## AlInZrTa (P4mm, no. 99)
r2SCAN results
computed energy gap: 0.00 eV

## chalcopyrite copper thiogallate (I4̄2d, no. 122)
HSE06 results
computed energy gap: 2.19 eV
experiment: band gap 2.43 eV

## zirconium orthogermanate (ZrGeO₄) (I4₁/amd, no. 141)
HSE06 results
computed energy gap: 6.40 eV

## Cu₂C₂N₂SeS (Pc, no. 7), 2 + 2 superlattice
RS-DDH results
computed energy gap: 3.87 eV

## Pt₄WMo (Pmmm, no. 47), 1 + 1 superlattice
WC results
computed energy gap: 0.00 eV

## ZnNi₂IrHf₄ (R3̄m, no. 166)
PBEsol results
computed energy gap: 0.00 eV

## InAlB₄ (Pmma, no. 51), 2 + 2 superlattice
PBEsol results
computed energy gap: 0.00 eV

## AlGaTe2 (P4/nmm), 2 + 2 superlattice
HSE06 results
computed energy gap: 0.00 eV

## silicon(IV) sulfide (SiS₂), free-standing 2D crystal, two layers, parallel, S over S
HSE12s results
computed energy gap: 2.22 eV

## NbPt2 (Immm)
HSE06 results
computed energy gap: 0.00 eV

## RbCsC₂N₂ (Pc, no. 7), 2 + 2 superlattice
HSE06 results
computed energy gap: 6.33 eV

## Ga₂SeS (P6₃mc, no. 186)
GLLB-SC results
computed energy gap: 2.28 eV

## PtNiCo₆ (P4/mmm, no. 123), 2 + 2 superlattice
HSE06 results
computed energy gap: 0.00 eV

## MgCoNiIn (F-43m)
HSE06 results
computed energy gap: 0.00 eV

## Pb₂Rh₃Ba (P6/mmm, no. 191)
r2SCAN results
computed energy gap: 0.00 eV

## NbSeS (R3m), 4 + 4 superlattice
HSE12 results
computed energy gap: 0.00 eV

## Sn₂Au₅Cu₅ (P2, no. 3), 1 + 1 superlattice
r2SCAN results
computed energy gap: 0.00 eV

## Pt₄Fe₂WMo (P4/mmm, no. 123), 2 + 2 superlattice
HSE06 results
computed energy gap: 0.00 eV

## InRu₂Ta (Fm3̄m, no. 225)
HSE06 results
remark: doubtful
computed energy gap: 0.39 eV

## NiAs-type titanium(II) selenide (P6₃/mmc, no. 194)
r2SCAN results
computed energy gap: 0.00 eV

## CaMgSbI, sheet, two layers, parallel, I over Sb
HSEsol results
computed energy gap: 2.07 eV

## Cu3Au-type Pt₃Cr
rSCAN results
computed energy gap: 0.00 eV

## CsRbHfF4Br2 (P2/m), 2 + 2 superlattice
HSE06 results
remark: doubtful: it relaxed to a cell whose proportions differ from the given one's by over 8%
computed energy gap: 6.08 eV

## dimanganese nitride (Mn₂N) (Pnnm, no. 58)
HSE06 results
computed energy gap: 0.00 eV